First-principles data

Compound, Space group, Case, Method, Remark, Result
amorphous ternary oxide containing gallium and zinc in a mole ratio of 1 to 1, -, "O atom (bonded to 2 Ga and 2 Zn; to 2 Ga and 1 Zn without the defect; 2.37 Å from the defect) at an O vacancy (charge +2; the missing O was bonded to 2 Ga and 1 Zn; nearest metals Zn at 1.6 Å, Ga at 2.2 Å, Ga at 2.6 Å, Zn at 3.2 Å and Ga at 3.3 Å)", HSE06 on r²SCAN geometries, such values missed their lab check; a learned potential made the glass; includes a lasting rearrangement of the glass, NQCC C_Q for ¹⁷O 3.57 MHz
polar orthorhombic (Pca21) ZrO2 with Ge on 3.12% of the cation sites and Sn on 3.12% of the cation sites, -, "all stresses relaxed to zero, one SQS model Zr30GeSnO64, homogeneous (not domain-wall) switching with polar and spacer layers swapped", r²SCAN+rVV10, not checked against measurements; the band's highest image may be no saddle, "energy barrier to polarisation reversal, ΔE_b 24.9 meV per formula unit"
Zn2SnO4 (P4122) with Cl on 1.56% of the O sites (7.7×10²⁰ cm⁻³), -, "periodic array of neutral dopants, site beside 3 Zn and 1 Sn, at the undoped r2SCAN lattice, no spin-orbit coupling", LAK on r²SCAN geometries, the same calculation in HSE06 missed its lab check, theoretical doping-induced band gap change between the host-like band edges 0.025 eV
amorphous 2:3:1 indium-gallium-zinc oxide, -, "O atom (bonded to 2 In and 1 Ga; to 2 In, 1 Ga and 1 Zn without the defect; 2.87 Å from the defect) at interstitial H (charge -1; as a hydroxyl; nearest metals Ga at 2.5 Å, In at 2.7 Å, In at 2.8 Å, In at 3.0 Å and Ga at 3.0 Å)", r²SCAN, "such values missed their lab check; a learned potential made the glass; it may ionize in a larger cell; metals trap two of the electrons, and in HSE06 such forms are almost never as stable as charge +1", NQCC C_Q for ¹⁷O 5.78 MHz; asymmetry parameter η of the electric field gradient tensor 0.70
GaMe3 adsorbed on bare 4H-SiC(11-20), -, "coverage 0.93 per nm², reacted: split into GaC2H6 (on C) and CH3 (on Si), 1 Ga-C bond opened", rev-vdW-DF2//r²SCAN+rVV10, the same calculation in r2SCAN+rVV10 missed its lab check; other products may be lower, "energy of reactive adsorption from the gas phase, negative for exothermic adsorption -3.11 eV"
ordered In0.5Al0.5P, "P-4m2, tetragonal", Rh-for-In substitution, DD-RSH-CAM, less sure for a partly filled d or f shell; a charge may not be stable, (2+/+) level relative to the valence band maximum 0.05 eV; (2+/+) level's depth below the conduction band minimum 2.33 eV
germanium, "P6_3/mmc, hexagonal", "hexagonal-diamond structure, in tension along [10-10], other stresses relaxed", GGA-PBEsol, the same calculation in r2SCAN missed its lab check, ideal tensile strength (first maximum of the true stress) 12.6 GPa
"Sr and Ti co-doped wurtzite AlN (8.33% and 8.33% of cation sites, respectively)", -, "stress-free, single Al40Sr4Ti4N48 special quasirandom structure, lowest-barrier path found without constraints for polarization reversal in 48 formula units", HSE06 on r²SCAN+rVV10 geometries, not checked against measurements, "energy barrier to polarisation reversal, ΔE_b 71.2 meV per formula unit"
"fluorinated bixbyite In2O3(111), with 3.4 F per nm²", -, "reaction In* + 3 F* + 2 H2O(g) → In vacancy + InF(OH)2(g) + 2 HF(g) at a top In atom (originally bonded to 3 O and 3 F), 1.78 nm² cell", rev-vdW-DF2//r²SCAN+rVV10, r2SCAN+rVV10 missed its lab check on which materials etch, energy change of the overall reaction per etched atom 5.98 eV
monoclinic HfO2(-111) ALD starting surface with 2.3 terminal hydroxyls and 2.3 bridging hydroxyls (OH) per nm², -, "reaction O-H* + Ru(EtCp)2 → O-Ru(EtCp)* + EtCpH (first ligand exchange), A = 1.31 nm² per surface cell", RPBE//r²SCAN+rVV10, "r2SCAN+rVV10 missed its lab check on barriers; the path ends above the lowest product, and the step's own rise may be far lower; the reference surface relaxed to a lower form", "overall activation energy, largest rise from any state to a later one, with desorption included 2.64 eV"
ordered Hf0.5Zr0.5O2, "Pc, monoclinic", "C-for-O substitution paired with a Si-for-Hf substitution, polar orthorhombic phase, alternating Hf/Zr (001) layers, charge state +1, S = 1/2, O site coordinated by 2 Hf and 1 Zr (average distance 2.11 Å), approximately C1 symmetry", HSE, -, spin population summed over all C atoms 0.75 electrons; spin population summed over all Hf atoms 0.01 electrons; spin population summed over all O atoms 0.20 electrons; spin population summed over all Si atoms 0.03 electrons; spin population summed over all Zr atoms 0.01 electrons
the reaction SiCl4* → SiCl3* + Cl* on Si-terminated CoSi2(111) precovered with 1.3 iPr-amd per nm², -, "1.49 nm² cell, iPr-amd: N,N'-diisopropylacetamidinate", harmonic transition-state theory on RPBE//rev-vdW-DF2, "the saddle is mainly another motion than the bond's breaking; may be too fast, as any rise to the separated fragments isn't counted", decadic logarithm of the reactive sticking coefficient at 300 °C in the absence of blocking by the layer -25.4
solid Ti(C9H16NO2)2(NEt2)2 (C9H16NO2 has SMILES COCCCN=C(C)C=C(C)[O-]), -, "molecular solid, space group: C2/c, formula units per primitive cell: 2, packing: hypothetical, from the Zr analog", rev-vdW-DF2, this method missed its lab check on differences between like compounds; this functional's sublimation energies depend on the pseudopotentials, "static sublimation energy without vibrational contributions 160.7 kJ/mol; sublimation enthalpy at 298 K, estimated as the static lattice energy magnitude minus 2RT 155.7 kJ/mol; crystal dissociation energy into unrelaxed monomers 169.5 kJ/mol; conformational energy change from the in-crystal to the relaxed gas-phase geometry -8.9 kJ/mol"
wurtzite gallium nitride, "P6_3mc, hexagonal", "Ca-for-Ga substitution paired with a F-for-N substitution, 0 charge state, S = 1/2, symmetry close to C1", DD-PBE0 on HSE06 geometries, this charge is never the stable one, spin population summed over all Ca atoms 0.08 electrons; spin population summed over all F atoms 0.11 electrons; spin population summed over all Ga atoms 0.48 electrons; spin population summed over all N atoms 0.33 electrons
"bilayer MoSSe along the AbA BcB → AbA CaC sliding path (bottom layer Se-Mo-S, top layer S-Mo-Se, read upward)", -, "under +4% biaxial strain, stacking listed bottom to top, anions in uppercase", r²SCAN+rVV10, not checked against measurements, lateral sliding barrier divided by the in-plane cell area 1.851 meV/Å²; critical shear stress for interlayer sliding 482 MPa; C11 component of the monolayer's 2D stiffness tensor 99.2 N/m; C12 component of the monolayer's 2D stiffness tensor 24.8 N/m
gaseous SbMe2(OSiMe3), -, name: dimethyl(trimethylsiloxo)antimony, ωB97M-V without VV10//ωB97X-D3(BJ), -, permanent electric dipole moment 1.14 D
reaction AlF* + H* → Al* + HF* on Al-terminated D023-ZrAl3(110), -, -, harmonic transition-state theory on r²SCAN+rVV10//rev-vdW-DF2, "the same calculation in rev-vdW-DF2 missed its lab check on barriers; a lower path, on which other bonds change too, may exist", "log10 k_fwd (s⁻¹ per site, unit coverages) at 200 °C -10.6; log10 k_fwd (s⁻¹ per site, unit coverages) at 300 °C -6.4; log10 k_fwd (s⁻¹ per site, unit coverages) at 400 °C -3.5; base-10 logarithm of the per-site reverse rate constant in s⁻¹ at 300 °C and unit coverages 8.9"
palladium diffusion along the CSL heterointerface of Ru(0001) and Ti-terminated TiN(111), -, "commensurate 16:13 interface supercell, rotated 13.9°, TiN strained 0.3%/0.3%", RPBE, the same calculation in r2SCAN missed its lab check; an idealized interface, activation energy for migration of the Pd–vacancy pair on Ru sites along [2-1-10] 2.23 eV; activation energy for migration of the Pd–vacancy pair on Ru sites along [01-10] 2.23 eV
O2 adsorbed on Ir(100), -, -, rev-vdW-DF2, -, nearest surface Ir distance from adsorbate O 1.95 Å; O–O bond length in the adsorbate 1.40 Å
alpha-alumina, "R-3c, rhombohedral", "C-for-O substitution paired with an Y-for-Al substitution, charge +3, spin 1/2, about C1 symmetry, nucleus: O with 4 Al at 1.84 to 2.00 Å, 2.57 Å from the atom with the most spin", HSE, -, isotropic hyperfine parameter a for ¹⁷O -9.39 MHz; ¹⁷O anisotropic hfi parameter (A∥ − a)/2 -5.50 MHz; ¹⁷O nuclear quadrupole coupling e²Qq/h 2.83 MHz; η_Q 0.08; spin density integrated over the atom's Voronoi cell 0.030 electrons; s-projected spin magnetization within the atom's PAW sphere 0.001 electrons
"*CH3CH(CH3)OH → *CH3C(CH3)OH + *H on PF3*-precovered Mo(110), 3.6 PF3* nm⁻²", -, in-plane cell area 1.12 nm², harmonic transition-state theory on rev-vdW-DF2, "this method missed its lab check on clean surfaces' barriers; may be too fast, as any rise to the separated fragments isn't counted", "200 °C forward rate constant, log10(k/s⁻¹) 3.7; 300 °C forward rate constant, log10(k/s⁻¹) 5.2; 400 °C forward rate constant, log10(k/s⁻¹) 6.2"
amorphous ternary oxide containing indium and zinc in a mole ratio of 2 to 1, -, "H atom (of a hydroxyl; nearest O at 0.975 and 2.60 Å; its O has In at 2.22 Å (which has 5 O), In at 2.30 Å (5 O), In at 2.44 Å (6 O); H at 1.70 Å) at two interstitial H from a split H2 (charge 0; as one H on metal and a hydroxyl; the metals nearest to either H are Zn at 1.7 Å, In at 2.1 Å, In at 2.6 Å, In at 2.8 Å and In at 2.9 Å)", HSE06 on r²SCAN geometries, "such values missed their lab check, which had only other elements; a learned potential made the glass", C_Q(²H) 0.272 MHz; asymmetry parameter η of the electric field gradient tensor 0.01
ordered In0.25Al0.75P, "P-43m, cubic", "Mn-for-In substitution, chemically ordered alloy", r²SCAN with HSE06 band edges, this method missed its lab check on levels, no-phonon line energy for electron trapping by the defect in charge state 0 1.64 eV; relaxation energy for electron capture in charge state 0 0.28 eV; mean phonon energy ħω for electron capture at q = 0 38 meV; lower-bound estimate of the Huang–Rhys parameter S for electron trapping in charge state 0 7.4; classical activation energy for non-radiative electron capture by a centre of charge 0 1.64 eV; PL band width W(300 K) for electron capture by the 0 state 0.31 eV
niobium disilicide, "P6_222, hexagonal", "free-standing 0.79 nm thick (10-10) film, 11-layer slab, Si-terminated on both sides, outermost Si–Si interlayer spacing 0.66 Å before relaxation, transport along [0001] at 300 K", PBEsol on rescaled r²SCAN geometries, not checked against measurements, ballistic conductance per unit width at E − E_F = -0.2 eV 4.66 G₀/nm; ballistic conductance per unit width at E − E_F = -0.1 eV 2.95 G₀/nm; ballistic conductance per unit width at E − E_F = +0.1 eV 3.64 G₀/nm; ballistic conductance per unit width at E − E_F = +0.2 eV 3.69 G₀/nm
trimolybdenum silicide, "Pm-3n, cubic", "N trapped at a vacancy of Si, N with 4 Mo neighbours, one Mo atom relocated onto the Si sublattice, energy includes vacancy creation, N sourced from NH3 with H2 evolved, removed Si to its pure element", r²SCAN+rVV10 on rescaled r²SCAN geometries, not checked against measurements, solution energy without ZPE correction 4.95 eV; ZPE-corrected solution energy (ZPE from r2SCAN) 4.52 eV
ScAl, "Pm-3m, cubic", "He at an interstitial site, in a 1 bar helium atmosphere, barring compound formation", r²SCAN, not checked against measurements, log10 of the helium solubility (atoms per host atom) at 100 °C -46.3; log10 of the helium solubility (atoms per host atom) at 400 °C -28.4; log10 of the helium solubility (atoms per host atom) at 800 °C -20.0
pristine Rh(111), -, "F atom (bonded to C; F-C 1.38 Å; one of 2 alike) of intact adsorbed hexafluorobutadiene, coverage 1.01 × 10¹⁴ cm⁻²", r²SCAN ΔSCF on r²SCAN+rVV10 geometries, not checked against measurements, "ΔE_B(F 1s) + Φ(adsorbate-free surface), relative to gaseous C4F6 F bonded to C at 1.35 Å -3.96 eV; initial-state part of the F 1s shift (relative to F bonded to C in gaseous C4F6, F-C 1.35 Å, after adding the adsorbate-free surface's work function) -0.98 eV; final-state (screening) part of the F 1s shift (relative to F bonded to C in gaseous C4F6, F-C 1.35 Å, after adding the adsorbate-free surface's work function) -2.98 eV"
beta-gallium oxide, "C2/m, monoclinic", "Sr-for-Ga substitution, octahedral Ga site, -1 charge state", HSE, -, on-site force constant of Sr along the softest direction 11.0 eV/Å²; on-site force constant of Sr along the intermediate principal axis 16.1 eV/Å²; on-site IFC of Sr (stiffest axis) 19.2 eV/Å²
substitutional platinum on an zirconium site in a-Ni50Zr50, -, average over sites, RPBE on r²SCAN geometries, not checked against measurements; a learned potential made the glass; only 2 sites gave a value, site-substitution energy against elemental bulk Pt and Zr -1.15 eV
"antipolar orthorhombic (Pbca) Hf0.25Zr0.75O2 doped with 12.5 cat.% La, charge-compensated by oxygen vacancies on 3.12% of the O sites", -, "fully relaxed, single Zr21Hf7La4O62 SQS", HSE06 on r²SCAN+rVV10 geometries, not checked against measurements; the polar phase is strongly distorted, total energy difference with respect to the polar Pca2_1 polymorph 7.8 meV per formula unit
N vacancy near the interface of Si3N4 on the polar faces of Al0.25Ga0.75N, -, "Al0.25Ga0.75N(0001) metal face/a-Si3N4 interface 1, 5.5 Å into the Si3N4, at a site bonded to 3 Si", HSE, one site in one model; the defect moves or rebonds away from this site; this method missed its lab check, effective Hubbard correlation energy U of the defect at charge 0 -1.31 eV
Al(CH3)3 adsorbed on Al/Sc-terminated Al3Sc(111) precovered with 8.6 CH3 per nm², -, 1.16 nm² cell, RPBE//rev-vdW-DF2, the same calculation in rev-vdW-DF2 missed its lab check on clean surfaces; it binds differently on the clean surface, "E_ads − E_ads(clean surface), positive if weaker 0.37 eV"